Q: What does one-shot HSE06 on r2SCAN+rVV10 orbitals and geometries give for a freestanding (011)-oriented HfO<sub>2</sub> thin film 8 cation layers thick, cut from the ferroelectric orthorhombic Pca2_1 phase (polar axis ∥ c, double-sided HF adsorption at 3 per 37 Å² per face) (remark: this method missed its lab check; sensitive to the arrangement of H; the k-mesh can miss a band edge)?
A: The ionization energy (IE) from the bulk VBM at the face with positive polarization charge is 7.56 eV and the ionization energy from the bulk VBM at the negative polar surface is 9.32 eV.

Q: What does one-shot HSE06 on r2SCAN+rVV10 orbitals and geometries give for a freestanding (111)-oriented ZrO<sub>2</sub> thin film 5 cation layers thick, cut from the ferroelectric orthorhombic Pca2_1 phase (peroxide-type oxygen adsorption on both sides, 4 O per side per 46 Å² cell, polar c-axis) (remark: this method missed its lab check; the k-mesh can miss a band edge)?
A: The ionization energy (IE) from the bulk VBM at the face with positive polarization charge is 8.10 eV and the ionization energy from the bulk VBM at the negative polar surface is 9.32 eV.

Task: estimate the one-shot HSE06 on r2SCAN+rVV10 orbitals and geometries result for a freestanding (110)-oriented Hf<sub>0.5</sub>Zr<sub>0.5</sub>O<sub>2</sub> thin film 8 cation layers thick, cut from the ferroelectric orthorhombic Pca2_1 phase (polar axis c, Hf and Zr in alternate planes, in-plane lattice relaxed, with areas as cut, bare) (remark: this method missed its lab check; the k-mesh can miss a band edge).
Answer: ionisation energy I from bulk E<sub>v</sub> (mean of top and bottom faces) 6.98 eV

Task: estimate the one-shot HSE06 on r2SCAN+rVV10 orbitals and geometries result for an isolated TiO<sub>2</sub>(001) slab of 6 cation planes built from the α-PbO<sub>2</sub>-like Pbcn phase (Miller indices referred to a 4.5 × 5.5 × 4.9 Å cell, clean surface) (remark: this method missed its lab check; the k-mesh can miss a band edge).
Answer: ionisation energy I from bulk E<sub>v</sub> (mean of top and bottom faces) 8.10 eV